DFT results

r2SCAN gives tetragonal ordered GeTe0.5S0.5 [#123] an elastic modulus C44 of 27.77 GPa, a ν_VRH of 0.194, an isotropic aggregate V_P of 4.658 km/s, a S-wave velocity of the polycrystalline material of 2.870 km/s and an elastic Debye temperature θ_D of 329.7 K.

r2SCAN+rVV10 gives germanane (germanium monohydride) [#164] (with the lattice vectors of SiH) an elastic modulus C44 of 10.77 GPa.

MACE-MPA-0 (machine-learned potential) gives hexagonal Au2Th [#191] (at 3 GPa) an elastic modulus C44 of 27.57 GPa, a ν_VRH of 0.383, an isotropic aggregate V_P of 3.488 km/s, a S-wave velocity of the polycrystalline material of 1.520 km/s and an elastic Debye temperature θ_D of 181.3 K.

SevenNet-l3i5+D3(BJ) (machine-learned potential) gives trigonal ordered InTe0.25Se0.5S0.25 [#156] an elastic modulus C44 of 6.41 GPa and a ν_VRH of 0.330.